{"formula": "a-InGaZnO (In:Ga:Zn = 1:3:2)", "case": "O atom (bonded to 1 In, 1 Ga and 2 Zn; 2.60 Å from the defect) at an O vacancy holding one H (charge +1; as H on metal; the missing O was bonded to 2 Ga and 1 Zn; nearest metals Ga at 1.8 Å, Ga at 1.9 Å, Zn at 2.2 Å, Ga at 2.9 Å and Zn at 3.4 Å)", "xc": "LAK on r²SCAN geometries", "remark": "such values missed their lab check; a learned potential made the glass", "¹⁷O quadrupole coupling C_Q (eQV_zz/h) [MHz]": -1.93}
{"formula": "low-density a-InGaZnO₄ (ρ = 5.24 g/cm³)", "case": "O atom (bonded to 3 In; 3.95 Å from the defect) at an O vacancy with one H 3.9 Å away (charge -1; as H on metal; the missing O was bonded to 2 In and 1 Ga; the metals nearest to the vacant site are In at 1.6 Å, In at 2.0 Å, In at 2.9 Å, In at 3.5 Å and Ga at 3.5 Å)", "xc": "HSE06 on r²SCAN geometries", "remark": "such values missed their lab check; a learned potential made the glass; metals trap two of the electrons, and in HSE06 such forms are almost never as stable as charge +1", "¹⁷O quadrupole coupling C_Q (eQV_zz/h) [MHz]": 3.79}
{"formula": "amorphous In-Ga-Zn oxide (In:Ga:Zn = 10:1:1)", "case": "O atom (neighbours In at 2.09 Å (which has 5 O), In at 2.18 Å (5 O), In at 2.25 Å (5 O), In at 2.35 Å (5 O); 2.8 Å from the defect) at interstitial H (charge -1; as H on metal; nearest metals In at 1.9 Å, In at 2.2 Å, Ga at 2.9 Å, Zn at 2.9 Å and In at 3.1 Å)", "xc": "HSE06 on r²SCAN geometries", "remark": "such values missed their lab check; a learned potential made the glass; usually not the lowest form at this charge", "¹⁷O quadrupole coupling C_Q (eQV_zz/h) [MHz]": 2.31, "quadrupolar asymmetry parameter ηQ": 0.78}
{"formula": "amorphous indium zinc oxide with an atomic In:Zn ratio of 2:1", "case": "O atom (bonded to 3 In at 2.07 to 2.09 Å), pristine, quenched model 7", "xc": "r2SCAN", "remark": "such values missed their lab check; a learned potential made the glass", "¹⁷O quadrupole coupling C_Q (eQV_zz/h) [MHz]": 4.35, "quadrupolar asymmetry parameter ηQ": 0.48}
{"formula": "amorphous gallium zinc oxide with an atomic Ga:Zn ratio of 1:1", "case": "O atom (bonded to 2 Ga and 1 Zn; 3.89 Å from the defect) at interstitial H (charge +1; as a hydroxyl; nearest metals Zn at 2.3 Å, Ga at 2.3 Å, Zn at 2.4 Å, Ga at 2.6 Å and Ga at 2.6 Å)", "xc": "HSE06 on r²SCAN geometries", "remark": "such values missed their lab check; a learned potential made the glass; the sign means little, as η is near 1", "¹⁷O quadrupole coupling C_Q (eQV_zz/h) [MHz]": 4.77}
{"formula": "amorphous indium gallium oxide with an atomic In:Ga ratio of 2:1", "case": "O atom (bonded to 3 In at 2.02 to 2.14 Å), pristine, quenched model 6", "xc": "r2SCAN", "remark": "such values missed their lab check; a learned potential made the glass", "¹⁷O quadrupole coupling C_Q (eQV_zz/h) [MHz]": 5.82, "quadrupolar asymmetry parameter ηQ": 0.39}
{"formula": "a-InGaZnO (In:Ga:Zn = 2:3:1)", "case": "O atom (bonded to 3 In and 1 Ga; 3.54 Å from the defect) at an O vacancy (charge +2; the missing O was bonded to 2 Ga and 1 Zn; nearest metals Zn at 2.2 Å, In at 2.5 Å, Ga at 2.7 Å, Ga at 3.0 Å and Zn at 3.2 Å)", "xc": "HSE06 on r²SCAN geometries", "remark": "such values missed their lab check; a learned potential made the glass; the sign means little, as η is near 1", "¹⁷O quadrupole coupling C_Q (eQV_zz/h) [MHz]": 3.05}
{"formula": "amorphous indium zinc oxide with an atomic In:Zn ratio of 1:5", "case": "O atom (bonded to 2 In and 2 Zn; 3.80 Å from the defect) at interstitial H (charge -1; as a hydroxyl; nearest metals Zn at 2.4 Å, Zn at 2.4 Å, Zn at 2.7 Å, Zn at 2.7 Å and Zn at 3.0 Å)", "xc": "LAK on r²SCAN geometries", "remark": "such values missed their lab check; a learned potential made the glass; it may ionize in a larger cell; metals trap two of the electrons, and in HSE06 such forms are almost never as stable as charge +1; includes a lasting rearrangement of the glass", "¹⁷O quadrupole coupling C_Q (eQV_zz/h) [MHz]": -2.23}
{"formula": "a-InGaZnO (In:Ga:Zn = 1:1:2)", "case": "O atom (bonded to 1 Ga and 2 Zn; 2.64 Å from the defect) at an O vacancy with one H 4.3 Å away (charge -1; as H on metal; the missing O was bonded to 2 In and 2 Zn; the metals nearest to the vacant site are In at 1.7 Å, Zn at 1.9 Å, Zn at 2.0 Å, Zn at 2.6 Å and Zn at 3.3 Å)", "xc": "HSE06 on r²SCAN geometries", "remark": "such values missed their lab check; a learned potential made the glass; it may ionize in a larger cell; metals trap two of the electrons, and in HSE06 such forms are almost never as stable as charge +1; includes a lasting rearrangement of the glass", "¹⁷O quadrupole coupling C_Q (eQV_zz/h) [MHz]": -4.58}
{"formula": "a-InGaZnO (In:Ga:Zn = 3:2:1)", "case": "O atom (bonded to 3 In and 1 Ga; 2.95 Å from the defect) at interstitial H (charge -1; as H on metal; nearest metals In at 1.8 Å, Ga at 2.5 Å, Zn at 2.7 Å, In at 3.0 Å and Ga at 3.1 Å)", "xc": "r2SCAN", "remark": "such values missed their lab check; a learned potential made the glass; usually not the lowest form at this charge", "¹⁷O quadrupole coupling C_Q (eQV_zz/h) [MHz]": 1.96, "quadrupolar asymmetry parameter ηQ": 0.46}
{"formula": "amorphous In-Ga-Zn oxide (In:Ga:Zn = 4:2:3)", "case": "O atom (bonded to 1 In and 2 Zn; 2.68 Å from the defect) at an O vacancy holding one H (charge -1; as H on metal; the missing O was bonded to 2 In and 2 Zn; nearest metals In at 1.7 Å, In at 2.1 Å, Zn at 2.3 Å, Zn at 2.3 Å and In at 3.2 Å)", "xc": "LAK on r²SCAN geometries", "remark": "such values missed their lab check; a learned potential made the glass; metals trap two of the electrons, and in HSE06 such forms are almost never as stable as charge +1", "¹⁷O quadrupole coupling C_Q (eQV_zz/h) [MHz]": 4.03}
{"formula": "amorphous In-Ga-Zn oxide (In:Ga:Zn = 3:1:1)", "case": "O atom (bonded to 1 In and 2 Ga; 2.80 Å from the defect) at interstitial H (charge +1; as a hydroxyl; nearest metals In at 2.5 Å, Ga at 2.6 Å, In at 2.7 Å, In at 2.7 Å and In at 2.7 Å)", "xc": "HSE06 on r²SCAN geometries", "remark": "such values missed their lab check; a learned potential made the glass", "¹⁷O quadrupole coupling C_Q (eQV_zz/h) [MHz]": 5.33}
{"formula": "a-InGaZnO (In:Ga:Zn = 4:1:1)", "case": "O atom (bonded to 2 In, 1 Ga and 1 Zn; 2.51 Å from the defect) at interstitial H (charge -1; as a hydroxyl; nearest metals Zn at 2.4 Å, In at 2.5 Å, Zn at 2.7 Å, In at 2.8 Å and In at 3.0 Å)", "xc": "LAK on r²SCAN geometries", "remark": "such values missed their lab check; a learned potential made the glass; it may ionize in a larger cell; metals trap two of the electrons, and in HSE06 such forms are almost never as stable as charge +1", "¹⁷O quadrupole coupling C_Q (eQV_zz/h) [MHz]": -1.77}
{"formula": "amorphous indium zinc oxide with an atomic In:Zn ratio of 5:1", "case": "O atom (bonded to 3 In and 1 Zn; 3.06 Å from the defect) at interstitial H (charge -1; as H on metal; nearest metals In at 1.8 Å, In at 2.1 Å, In at 2.8 Å, In at 3.1 Å and In at 3.2 Å)", "xc": "r2SCAN", "remark": "such values missed their lab check; a learned potential made the glass; usually not the lowest form at this charge", "¹⁷O quadrupole coupling C_Q (eQV_zz/h) [MHz]": 2.33, "quadrupolar asymmetry parameter ηQ": 0.78}
{"formula": "amorphous gallium zinc oxide with an atomic Ga:Zn ratio of 2:1", "case": "O atom (bonded to 1 Ga and 2 Zn at 1.80 to 1.97 Å), pristine, quenched model 3", "xc": "r2SCAN", "remark": "such values missed their lab check; a learned potential made the glass", "¹⁷O quadrupole coupling C_Q (eQV_zz/h) [MHz]": 5.71, "quadrupolar asymmetry parameter ηQ": 0.41}
{"formula": "amorphous gallium zinc oxide with an atomic Ga:Zn ratio of 5:1", "case": "O atom (bonded to 2 Ga and 1 Zn; 3.88 Å from the defect) at an O vacancy with one H 3.9 Å away (charge -1; as H on metal; the missing O was bonded to 2 Ga and 2 Zn; the metals nearest to the vacant site are Ga at 1.4 Å, Ga at 1.7 Å, Ga at 2.1 Å, Ga at 3.0 Å and Ga at 3.6 Å)", "xc": "LAK on r²SCAN geometries", "remark": "such values missed their lab check; a learned potential made the glass; metals trap two of the electrons; the sign means little, as η is near 1", "¹⁷O quadrupole coupling C_Q (eQV_zz/h) [MHz]": -3.86}